Computed values

Within r²SCAN with HSE06 band edges, a substitutional silicon impurity at the nitrogen site in Mg3N2 (Ia-3) (site 8a at 0 0 0, in the growth that favours it most) (remark: further charges may be stable) is found to have a formation energy (charge +3, Fermi level at VBM) of -0.29 eV, a formation energy (charge +2, Fermi level at VBM) of 2.27 eV, a formation energy (charge +1, Fermi level at VBM) of 2.89 eV, a formation energy (charge 0, Fermi level at VBM) of 4.50 eV and a formation energy (charge -1, Fermi level at VBM) of 6.68 eV.

The (100) surface of Ba2Ga2SiO7 (P21) (ending in half a plane of Ba over O, from the bulk band edges) was studied in HSE, where its valence band maximum below the vacuum level equals 3.58 eV.

Within HSE, C9H11Cd2NO13(100) (P-1) (outermost layer H (out of H2O2), subsurface half a plane of H, HO2 (out of H2O2) and 2 O, from the bulk band edges) is found to have a valence band maximum below the vacuum level of 7.53 eV.

Ba vacancy in Ba3W2O9 (R-3m) (site 6c at 0 0 0.21, in the growth that favours it most) was studied in r²SCAN with HSE06 band edges (remark: further charges may be stable; By its imaginary polar vibration the perfect crystal would distort at 0 K, and these numbers are for the undistorted form), where its defect formation enthalpy with the Fermi energy at midgap equals 1.87 eV.

Within r²SCAN with HSE06 band edges, Ba on K's site in KCaF3 (Pnma) (in the growth that favours it most) (remark: further charges may be stable) is found to have a defect formation enthalpy with the Fermi energy at midgap of -2.39 eV.

Within r²SCAN, a sulfur–vacancy defect pair (S_N–v_N) in c-BN (remark: S_N–v_N can rearrange into a lower defect) is found to have a (+2/+1) double donor level above the valence band of 2.65 eV.

Mg6SeS5(131) (C2/m) (outermost layer Mg6SeS5, subsurface Mg6SeS5, from the bulk band edges) was studied in r²SCAN, where its electron affinity equals 2.22 eV.

Within r²SCAN, a (001)-oriented surface of umbite (K2ZrSi3O9·H2O) (outermost layer H, subsurface H, O, half a plane of O, Si, half a plane of O, KO and KO) is found to have a filled surface-state position with respect to the VB maximum of 1.89 eV, an unoccupied surface-state depth (Ec − Ess) of 0.24 eV and an isotropic part of the surface stress tensor (positive for tension) of 0.3 N/m.

The Ge_Si–Si_Ge double antisite in Ge2SiO6 (C2/c) (charge: 0) was studied in r²SCAN, where its energy cost of swapping two nearby atoms equals -0.08 eV.

CoTiAs(100) (Pnma) (outermost layer Ti, subsurface Co) was studied in r²SCAN, where its surface relaxation Δz of the outer Ti atoms (relative to the slab center, outward positive) equals -0.38 Å.

Within r²SCAN, a configurationally random alloy of Y0.25In0.75TaO4 (P2/c) is found to have a formation energy from the elements of -2.85 eV atom⁻¹.

Within r²SCAN, the (11-20) surface of Zn5TeSe4 (R3m) (ending in Zn5TeSe4 over Zn5TeSe4, from the bulk band edges) is found to have an electron affinity of 4.13 eV.